Calculated properties

| Crystal | Case | Theory | Remark | Arrhenius activation energy of the reaction from the adsorbed state (250 °C) [eV] | Log10 of the rate constant of the reaction from the adsorbed state in s⁻¹ (250 °C) | Log10 of the reverse rate constant in s⁻¹ (250 °C) | Log10 of the reaction probability per collision (250 °C) |
|---|---|---|---|---|---|---|---|
| amorphous SiO₂ film surface with an areal OH density of 4.1/nm² | reaction O-H* + WF6 → O-WF5* + HF, 1.45 nm² surface unit cell, gas-phase pressure of 10 Pa | transition-state theory on ωB97M-V//r2SCAN+rVV10 | r2SCAN+rVV10 missed its lab check on sticking probabilities; one patch of a glass that a learned potential made; the slab has a lower form | 0.55 | 5.2 | 11.7 | -6.2 |